Calculated properties

Task: estimate the PET-MAD-S 1.6 (machine-learned potential) result for SnSi5 [P3m1, No. 156] (+1.2% shear, axes [0001] and [11-20]).
Answer: energy relative to the unstrained cell 0.358 meV/atom and shear stress 0.432 GPa

Task: estimate the PBEsol result for K2TaSbO6 [P4/mmm] (+3% uniaxial strain along [110]).
Answer: energy relative to the unstrained cell 9.358 meV/atom and uniaxial stress, positive in tension 8.086 GPa

Task: estimate the MACE-MPA-0 (machine-learned potential) result for In6PAs2Sb3 [Cm, No. 8] (+1% biaxial strain parallel to (100), zero out-of-plane strain).
Answer: energy relative to the unstrained cell 1.507 meV/atom and mean in-plane stress, positive in tension 0.889 GPa

Task: estimate the PBEsol result for ordered In0.5Ga0.5P0.5As0.5 [R3m, No. 160] (biaxially strained by +1% in the (0001) plane).
Answer: energy relative to the unstrained cell 1.871 meV/atom and mean in-plane stress, positive in tension 1.304 GPa

Task: estimate the CHGNet 0.3.0 (machine-learned potential) result for Si2C3 [I-4m2] (-1.2% uniaxial strain along [001]).
Answer: energy relative to the unstrained cell 0.800 meV/atom and uniaxial stress, positive in tension -2.137 GPa

Task: estimate the MACE-MPA-0+D3(BJ) (machine-learned potential) result for GeSi6C7 [I-4m2, No. 119] (biaxially strained by -2% in the (100) plane).
Answer: energy relative to the unstrained cell 14.10 meV/atom and mean in-plane stress, positive in tension -10.99 GPa

Task: estimate the GFN1-xTB (tight binding) result for ordered W0.5Mo0.5Se2 [P-6m2, No. 187] (biaxially strained by +1.5% in the (0001) plane).
Answer: energy relative to the unstrained cell 4.767 meV/atom and mean in-plane stress, positive in tension 2.539 GPa

Task: estimate the MACE-MPA-0 (machine-learned potential) result for GdRh3B [Pm-3m] (+4.5% shear strain between [110] and [001]).
Answer: energy relative to the unstrained cell 5.120 meV/atom and shear stress 2.402 GPa

Q: What does PBE give for ZnTe [F-43m] (-1.5% biaxial strain in the (001) plane, other dimensions held)?
A: The energy relative to the unstrained cell is 5.560 meV/atom and the mean in-plane stress, positive in tension is -1.526 GPa.

Task: estimate the PBE+D3(BJ) result for 2H-tungsten diselenide (biaxially strained by -1.5% in the (0001) plane).
Answer: energy relative to the unstrained cell 6.855 meV/atom and mean in-plane stress, positive in tension -3.712 GPa

Q: What does rev-vdW-DF2 give for a 2D form of BO2N (εyy = +1%, other strain components zero, y in-plane and ⊥ shortest lattice vector)?
A: The energy relative to the unstrained cell is 0.665 meV/atom and the uniaxial stress, positive in tension is 1.303 N/m.

Task: estimate the GFN1-xTB (tight binding) result for alpha-tin [Fd-3m, No. 227] (+0.8% uniaxial strain parallel to [001]).
Answer: energy relative to the unstrained cell 0.246 meV/atom and uniaxial stress, positive in tension 0.272 GPa